Calculated properties

crystal	space group	method	formation energy per atom [eV atom⁻¹]	experiment
ThIrSb	Pnma, no. 62	r²SCAN	-0.99	-
ZnCr2O4	Fd-3m	r²SCAN+U	-2.26	formation enthalpy = -1554 kJ/mol (298 K)
rubidium indium selenide	I4/mcm, no. 140	r²SCAN+rVV10	-1.11	-
Zr5Te2	I4/mmm	rev-vdW-DF2	-0.50	-
CaPdP	P-6m2, no. 187	GGA-PBEsol	-1.05	-
silicon(II) chloride	Pnma, no. 62	r²SCAN+rVV10	-1.17	-
Ag2TeBr6	R-3, no. 148	r²SCAN+D4	-0.42	-
CsZnSb(SO4)3	P63, no. 173	r²SCAN	-1.55	-
Lu2AgCuTe4	P2/m, no. 10	r²SCAN+rVV10	-0.97	-
CaNiIn2	Cmcm	r²SCAN	-0.44	-
PdPtAgHg	I4/mmm, no. 139	r²SCAN	-0.10	-
Li2TiWO6	Pnn2, no. 34	r²SCAN	-2.65	-
Hg3V2O8	P-1, no. 2	r²SCAN+rVV10	-1.57	-
Na2PdP2	Cmcm, no. 63	r²SCAN+rVV10	-0.52	-
TiRuRhIn	P4/nmm	r²SCAN	-0.68	-
RbClO4	I41/amd	r²SCAN	-0.73	RbClO4 (orthorhombic, Pnma): formation enthalpy = -434.4 kJ/mol, or -0.7504 eV/atom (298 K)
Ac2MgSnO6	R-3	r²SCAN	-3.07	-
SrPt5	P6/mmm	r²SCAN	-0.60	-
CaIn2Sn	P4/mmm, no. 123	r²SCAN	-0.41	-
Co4BeGaSi2	R-3m	r²SCAN	-0.36	-
CaCdCl4	R-3m, no. 166	r²SCAN+rVV10	-2.09	-
potassium aluminium tetrafluoride	P4/mbm, no. 127	r²SCAN	-3.65	-
KBr2Cl	Pnma, no. 62	r²SCAN+rVV10	-1.14	-
BaLaAgCl6	P3, no. 143	r²SCAN+rVV10	-2.42	-